DFT results

At the r²SCAN+rVV10 level, Ba2AuAs [R3m] shows an E_f of -1.03 eV atom⁻¹.
According to DFT (r2SCAN), MnIr2 [Cm] (remark: metallic, and in good metals electrons carry most of the heat) has a ratio of bulk modulus to shear modulus of 1.85, a speed of longitudinal sound waves of 5.00 km/s, a sound velocity v_T (shear mode) of 2.80 km/s, a mean sound velocity v_m of 3.12 km/s, a Debye temperature T_D of 385 K and a κ_ph,min of 1.0 W/(m K).
At the DFT (r2SCAN) level, Sc2Cr3Si4 [P41212] shows a Sc 3d PDOS at E_F (states/eV/Sc atom) of 0.19, a Cr 3d PDOS at E_F (states/eV/Cr atom) of 0.36 and a Si 3p PDOS at E_F (states/eV/Si atom) of 0.056.
At the r²SCAN+rVV10 level, C7H9N3O [P21/c] shows a zz component of the O electric-field-gradient tensor in its principal axis system of -13.8 ×10²¹ V/m², an EFG asymmetry parameter η at the O site of 0.56, a magnitude of C_Q(O) of 8.51 MHz and a highest pure quadrupole resonance frequency of oxygen of 2.42 MHz.
At the r²SCAN+rVV10 level, Rb2U2ZrSe6 [C2/m] shows a magnetic moment per atom of 0.55 μ_B/atom.
According to DFT (r2SCAN), Ba2Ir7O18 [P-1] has an elastic constant C44 of 88.7 GPa, an elastic constant C55 of 68.2 GPa, an elastic constant C66 of 76.0 GPa, an elastic constant C14 of 12.5 GPa, an elastic constant C15 of -26.3 GPa and an elastic constant C16 of -7.3 GPa.
According to r²SCAN+rVV10, C6H22CuN4O8 [P-1] has an E_f of -0.64 eV atom⁻¹.
According to DFT (r2SCAN), Sc3TiRu4 [R-3m] has an ε″ (interband, 3 eV) of 19 and an ε″ (interband, 5 eV) of 15.